Computed values

At the HSE06 hybrid DFT level, VWO4 in #11 (superlattice with 4/4 periodicity) (remark: doubtful: it includes the strain energy of another functional's geometry) shows a formation energy from the elements of -2.13 eV/atom.
According to MS1, TlAlPAs in #25 has a formation energy from the elements of -0.21 eV/atom.
At the GGA-PBEsol level, Y2Si3Ge3 in Amm2 (1 + 1 superlattice) shows a formation energy from the elements of -0.48 eV/atom.
At the vdW-DF2 level, Fe3CoPdPt in #10 (superlattice with 2/2 periodicity) (remark: doubtful: it includes the strain energy of another functional's geometry) shows a formation energy from the elements of 0.05 eV/atom.
At the RPA@PBEsol level, MnCrB4 in P6/mmm (2 + 2 superlattice) (remark: doubtful: it includes the strain energy of another functional's geometry) shows a formation energy from the elements of -0.28 eV/atom.
At the GGA-PBEsol level, CsNaZn2AsP in #99 (superlattice with 1/1 periodicity) shows a formation energy from the elements of -0.39 eV/atom.
According to r2SCAN meta-GGA, IrIn4 in #69 has a formation energy from the elements of -0.15 eV/atom.
At the MACE-MPA-0 (machine-learned potential) level, LaFeAl3 in #221 shows a formation energy from the elements of -0.40 eV/atom.
According to RPA@r2SCAN, SrMg2As2 in #139 has a formation energy from the elements of -1.00 eV/atom.
According to OFR2, BaRh3Pb2 in #191 (remark: doubtful: it includes the strain energy of another functional's geometry) has a formation energy from the elements of -0.25 eV/atom.
According to r2SCAN+rVV10, Cr3Sn in #223 has a formation energy from the elements of 0.45 eV/atom.
At the HSE06 hybrid DFT level, Cs2PdSb2 in #63 shows a formation energy from the elements of -0.63 eV/atom.
According to DFT-LDA, Hf2Ti2In2AlGa in #25 (superlattice with 2/2 periodicity) (remark: doubtful: it includes the strain energy of another functional's geometry) has a formation energy from the elements of -0.34 eV/atom.
According to GGA-PBEsol, Pd2B in #58 has a formation energy from the elements of -0.29 eV/atom.
According to OFR2, Cu3Ag3Al2 in #25 (superlattice with 1/1 periodicity) (remark: doubtful: it includes the strain energy of another functional's geometry) has a formation energy from the elements of -0.05 eV/atom.
At the AM05 level, NiAgIn4 in P4/mbm (2 + 2 superlattice) shows a formation energy from the elements of -0.03 eV/atom.
According to HSE06 hybrid DFT, CaMgZn2O2S2 in #156 (superlattice with 1/1 periodicity) has a formation energy from the elements of -1.78 eV/atom.
At the PET-MAD-S 1.6 (machine-learned potential) level, RhAuCd2In2 in P4mm (1 + 1 superlattice) shows a formation energy from the elements of -0.24 eV/atom.
At the r2SCAN meta-GGA level, TaRhCuNi3 in #160 shows a formation energy from the elements of -0.24 eV/atom.
At the MS0 level, CrMoO4 in R3m (1 + 1 superlattice) (remark: doubtful: it includes the strain energy of another functional's geometry) shows a formation energy from the elements of -1.75 eV/atom.
At the r2SCAN meta-GGA level, Ga2AlInO4 in #166 (superlattice with 2/2 periodicity) shows a formation energy from the elements of -1.80 eV/atom.
According to PET-OMAD-S (machine-learned potential), Y2PdPb in #11 has a formation energy from the elements of -0.75 eV/atom.
At the SevenNet-l3i5 (machine-learned potential) level, Rh2CoPt3 in #65 shows a formation energy from the elements of -0.05 eV/atom.
According to rMS-RPBEl, TiCd in #129 (remark: doubtful: it includes the strain energy of another functional's geometry) has a formation energy from the elements of -0.08 eV/atom.